- kalsilite (KAlSiO4) (P63): r2SCAN meta-GGA strongest infrared line 986 cm-1, strongest infrared line's intensity 1810 km/mol, total infrared intensity 4363 km/mol, highest polar longitudinal frequency 1129 cm-1
- KMgBO₃ (No. 198), 600 K: r2SCAN meta-GGA frequency below which heat is carried (50%) 60 cm-1, frequency below which heat is carried (90%) 168 cm-1
- beta-bismuth monoiodide (No. 12): r2SCAN+rVV10 rms displacement along one axis at 298 K (Bi) 0.143 Å, rms displacement along one axis at 298 K (I) 0.160 Å
- KNaZnO₂ (No. 15): r2SCAN meta-GGA vibrational free energy (50 K) 45 meV/atom, vibrational free energy (100 K) 43 meV/atom, vibrational free energy (200 K) 28 meV/atom, vibrational free energy (298 K) 4 meV/atom, vibrational free energy (600 K) -108 meV/atom, vibrational free energy (1000 K) -316 meV/atom